{"formula": "lead ruthenium tin oxide Pb₂RuSnO₆", "sg": "#123", "xc": "DFT-PBE", "spin polarisation near the Fermi level [%]": 6.75}
{"formula": "Mo-Co compound MoCo₂", "sg": "#227", "case": "lattice fixed to that of TiCo₂", "xc": "DFT-PBE", "remark": "doubtful", "spin polarisation near the Fermi level [%]": -39.37, "largest spin moment on one atom [μB]": 0.891}
{"formula": "strontium ruthenium niobium oxide Sr₂RuNbO₆", "sg": "#123", "case": "uniaxially strained by +1% along [110]", "xc": "PW91", "remark": "doubtful", "spin polarisation near the Fermi level [%]": -48.37}
{"formula": "bismuth ruthenium lanthanum oxide BiRuLa₂O₆", "sg": "#146", "xc": "WC", "spin polarisation near the Fermi level [%]": -99.33, "largest spin moment on one atom [μB]": 0.610}
{"formula": "magnesium osmium nitride Mg₄OsN₄", "sg": "#215", "xc": "LAK", "spin polarisation near the Fermi level [%]": -18.64, "largest spin moment on one atom [μB]": 0.770}
{"formula": "praseodymium manganese carbide PrMn₃C₂", "sg": "#191", "case": "lattice fixed to that of PrRu₃C₂", "xc": "DFT (LDA)", "spin polarisation near the Fermi level [%]": 20.88, "largest spin moment on one atom [μB]": 1.373}
{"formula": "Ru-Co compound Ru₅Co", "sg": "#187", "case": "lattice fixed to that of Ru₅Ir", "xc": "DFT-PBEsol", "spin polarisation near the Fermi level [%]": -4.27}
{"formula": "LaPrZn6Si4", "sg": "P6/mmm", "case": "-1.2% biaxial strain in the (0001) plane", "xc": "DFT-PBEsol", "spin polarisation near the Fermi level [%]": 47.56, "largest spin moment on one atom [μB]": 2.060, "mean in-plane stress, positive in tension [GPa]": -1.308}
{"formula": "silver copper cobalt germanide AgCuCoGe", "sg": "#216", "case": "at 10 gigapascals", "xc": "DFT-PBE", "remark": "doubtful", "spin polarisation near the Fermi level [%]": -21.15, "largest spin moment on one atom [μB]": 0.441}
{"formula": "Mg-Nd-Cu compound MgNd₂Cu₂", "sg": "#127", "case": "(001) biaxial strain, ε_∥ = -2.4%, ε_⊥ = 0", "xc": "DFT-PBEsol", "spin polarisation near the Fermi level [%]": 82.90, "largest spin moment on one atom [μB]": 3.145, "mean in-plane stress, positive in tension [GPa]": -2.737}
{"formula": "lanthanum manganese aluminum oxide La₂MnAlO₆", "sg": "#123", "case": "at 4 gigapascals", "xc": "vdW-DF-cx", "remark": "doubtful", "spin polarisation near the Fermi level [%]": -39.81}
{"formula": "Fe-Co compound Fe₄Co", "sg": "#69", "case": "(001) plane strained biaxially by -1%", "xc": "DFT-PBEsol", "spin polarisation near the Fermi level [%]": 8.15, "largest spin moment on one atom [μB]": 2.444, "energy relative to the unstrained cell [meV/atom]": 2.661, "mean in-plane stress, positive in tension [GPa]": -4.047}
{"formula": "B2 CoFe", "case": "at 15 gigapascals", "xc": "DFT-PBE", "remark": "doubtful", "spin polarisation near the Fermi level [%]": -59.13}
{"formula": "post-perovskite CaIrO₃", "case": "at 4 gigapascals", "xc": "DFT-PBEsol", "spin polarisation near the Fermi level [%]": -10.09}
{"formula": "TiZrBi2Br2", "case": "sheet", "xc": "DFT-PBE", "spin polarisation near the Fermi level [%]": 12.55, "largest spin moment on one atom [μB]": 0.320}
{"formula": "Mn-Co-Pt compound Mn₃Co₃Pt₂", "sg": "#99", "case": "(001) plane strained biaxially by -1%", "xc": "DFT-PBE", "remark": "not the ground state", "spin polarisation near the Fermi level [%]": -32.06, "largest spin moment on one atom [μB]": 3.455, "mean in-plane stress, positive in tension [GPa]": -1.952}
{"formula": "Fe-Rh-Ni compound FeRhNi₂", "sg": "#225", "case": "lattice fixed to that of FeCoNi₂", "xc": "DFT-PBE", "remark": "doubtful", "spin polarisation near the Fermi level [%]": -35.19}
{"formula": "tantalum tungsten chromium nitride TaWCrN₃", "sg": "#156", "xc": "DFT (LDA)", "remark": "doubtful: the result may owe much to the strain of another method's geometry", "spin polarisation near the Fermi level [%]": 68.43, "largest spin moment on one atom [μB]": 1.373}
{"formula": "MoVN2", "sg": "P4/mmm", "case": "on the lattice of ZrVN2", "xc": "WC", "remark": "doubtful", "spin polarisation near the Fermi level [%]": 18.31, "largest spin moment on one atom [μB]": 0.993}
{"formula": "Li3Fe3PdO8", "sg": "R-3m", "case": "-0.8% biaxial strain in the (0001) plane", "xc": "DFT-PBEsol", "spin polarisation near the Fermi level [%]": -2.02, "largest spin moment on one atom [μB]": 3.734, "energy relative to the unstrained cell [meV/atom]": 1.273, "mean in-plane stress, positive in tension [GPa]": -2.256}
{"formula": "iron cobalt nickel boride Fe₂CoNiB₂", "sg": "#42", "case": "(001) biaxial strain, ε_∥ = +2.25%, ε_⊥ = 0", "xc": "DFT (LDA)", "spin polarisation near the Fermi level [%]": -34.32, "largest spin moment on one atom [μB]": 1.588, "mean in-plane stress, positive in tension [GPa]": 12.03}
{"formula": "manganese nitride MnN", "sg": "#225", "xc": "DFT-PBEsol", "remark": "doubtful", "spin polarisation near the Fermi level [%]": -9.31, "energy relative to the zinc blende structure [meV/atom]": 93.28}
{"formula": "RuNiCo3", "sg": "I4mm", "xc": "DFT-PBE", "spin polarisation near the Fermi level [%]": -24.55, "largest spin moment on one atom [μB]": 1.790, "Drude plasma energy (mean over directions) [eV]": 4.467, "Drude plasma energy (in the basal plane) [eV]": 4.652, "Drude plasma energy (along c) [eV]": 4.074, "resistivity times mean free path, ρλ (mean over directions) [10⁻¹⁶ Ω m²]": 6.760}
{"formula": "strontium hafnium ruthenium oxide Sr₂HfRuO₆", "sg": "#123", "case": "(100) plane strained biaxially by -2.4%", "xc": "DFT-PBE", "spin polarisation near the Fermi level [%]": -8.25, "mean in-plane stress, positive in tension [GPa]": -6.599}
{"formula": "vanadium sulfide VS₂", "case": "isolated sheet, uniaxially strained in-plane by +1.5%, normal to a shortest lattice vector", "xc": "DFT-PBEsol", "spin polarisation near the Fermi level [%]": -13.14, "largest spin moment on one atom [μB]": 0.702, "energy relative to the unstrained cell [meV/atom]": 1.813, "uniaxial stress, positive in tension [N/m]": 1.433}
{"formula": "scandium bismuth iron oxide ScBiFe₂O₆", "sg": "#146", "case": "FM state", "xc": "DFT (LDA)", "remark": "doubtful", "spin polarisation near the Fermi level [%]": -88.64}
{"formula": "SrNiOS", "sg": "#47", "xc": "BLYP", "remark": "doubtful", "spin polarisation near the Fermi level [%]": -57.23, "largest spin moment on one atom [μB]": 0.441}
{"formula": "NiIn", "sg": "P3m1", "case": "on the lattice of AgIn", "xc": "DFT-r2SCAN", "spin polarisation near the Fermi level [%]": -51.91, "largest spin moment on one atom [μB]": 0.531}
{"formula": "Mg-La-Ni compound Mg₂LaNi₉", "sg": "#166", "xc": "r²SCAN+rVV10", "remark": "doubtful", "spin polarisation near the Fermi level [%]": -43.95}
{"formula": "NbCoAl2", "sg": "P4/mmm", "xc": "DFT-PBE", "remark": "doubtful", "spin polarisation near the Fermi level [%]": -20.91, "largest spin moment on one atom [μB]": 0.584}
{"formula": "Ti4Ir5Ni", "sg": "P4/mmm", "xc": "RPBE", "spin polarisation near the Fermi level [%]": -6.33}
{"formula": "Hf3V2N5", "sg": "R-3m", "case": "+3% uniaxial strain along [0001], other dimensions held", "xc": "DFT-PBE", "spin polarisation near the Fermi level [%]": 23.26, "uniaxial stress, positive in tension [GPa]": 11.66}